GAM run on Cs2InF5 (P4/mmm) (remark: without LO-TO splitting) finished: maximum zone-center phonon frequency (no LO-TO splitting) = 456 cm-1
r²SCAN run on WPt₅ (No. 123) (remark: without LO-TO splitting) finished: maximum zone-center phonon frequency (no LO-TO splitting) = 185 cm-1
EAM (force field) run on PtNi₁₅ (No. 187) (remark: without LO-TO splitting) finished: maximum zone-center phonon frequency (no LO-TO splitting) = 312 cm-1
SevenNet-l3i5 (machine-learned potential) run on NaBe4As3 (R-3m) (remark: without LO-TO splitting) finished: maximum zone-center phonon frequency (no LO-TO splitting) = 513 cm-1
MACE-MPA-0 (machine-learned potential) run on La₂CoSn (No. 62) (remark: without LO-TO splitting) finished: maximum zone-center phonon frequency (no LO-TO splitting) = 146 cm-1
GGA-PBEsol run on Ag4InBi (F-43m) (remark: without LO-TO splitting) finished: maximum zone-center phonon frequency (no LO-TO splitting) = 230 cm-1
MACE-MPA-0 (machine-learned potential) run on Rb₂KAs (No. 194) (remark: without LO-TO splitting) finished: maximum zone-center phonon frequency (no LO-TO splitting) = 125 cm-1
PET-OMat-S (machine-learned potential) run on Y₂FeC₂ (No. 12) (remark: without LO-TO splitting) finished: maximum zone-center phonon frequency (no LO-TO splitting) = 669 cm-1
EAM (force field) run on Pt₅Au₃ (No. 166) (remark: without LO-TO splitting) finished: maximum zone-center phonon frequency (no LO-TO splitting) = 157 cm-1
SevenNet-l3i5 (machine-learned potential) run on Y₄PtTe₃ (No. 65) (remark: without LO-TO splitting) finished: maximum zone-center phonon frequency (no LO-TO splitting) = 165 cm-1
PET-OMat-S (machine-learned potential) run on IrPtPd₄Au₂ (No. 139) (remark: without LO-TO splitting) finished: maximum zone-center phonon frequency (no LO-TO splitting) = 190 cm-1
PET-OMat-S (machine-learned potential) run on FePtNi₃ (No. 63) (remark: without LO-TO splitting) finished: maximum zone-center phonon frequency (no LO-TO splitting) = 260 cm-1
GGA-PBEsol run on InAlNSb (No. 11) (remark: without LO-TO splitting) finished: maximum zone-center phonon frequency (no LO-TO splitting) = 654 cm-1
PET-OMat-S (machine-learned potential) run on ZrFe₅B₂ (No. 71) (remark: without LO-TO splitting) finished: maximum zone-center phonon frequency (no LO-TO splitting) = 533 cm-1
SevenNet-l3i5 (machine-learned potential) run on KAgO₂ (No. 12) (remark: without LO-TO splitting) finished: maximum zone-center phonon frequency (no LO-TO splitting) = 531 cm-1
WC run on Li2HCl (R-3m), +1% biaxial strain in the (0001) plane (remark: without LO-TO splitting) finished: maximum zone-center phonon frequency (no LO-TO splitting) = 742 cm-1